DFT results

| Crystal | Symmetry | System | Method | Remark | Result |
|---|---|---|---|---|---|
| Sr2ZrRuO6 | I4/m, tetragonal | - | GGA-PBE | - | density of states within about 0.2 eV of the Fermi energy 0.272 states/eV per atom; spin polarisation near the Fermi level -98.78 %; largest atomic spin magnetic moment 1.409 Bohr magnetons |
| ordered Zr0.4Ti0.6N | R-3m, rhombohedral | +1% (0001) biaxial strain, out-of-plane dimension fixed | PET-MAD-S 1.6 (machine-learned potential) | - | strain-induced change in total energy 3.408 meV per atom; mean in-plane normal stress in the tension-positive convention 5.030 GPa |
| In7Te10 | R32 | - | GGA-PBE | - | theoretical band gap 0.86 eV |
| ZrTiWSi6 | P2 | -1.5% biaxial strain in the (001) plane | r²SCAN | - | density of states within about 0.2 eV of the Fermi energy 0.228 states/eV per atom; strain-induced change in total energy 8.977 meV per atom; mean in-plane normal stress in the tension-positive convention -6.764 GPa |
| Ba2Ru2N3F3 | Fmm2, orthorhombic | +1.6% [100] uniaxial strain | PET-OMAD-S (machine-learned potential) | - | volume 18.7 Å³ per atom |
| ScSbSTe2 | - | isolated sheet | LDA | doubtful | VBM depth below vacuum 5.69 eV |
| Pb2OS | P-4m2 | - | rVV10 | - | E_f -0.62 eV per atom |
| In2GaScN4 | I-4, tetragonal | +2.4% equibiaxial strain in (100) | GGA-PBE | - | theoretical direct band gap 1.657 eV |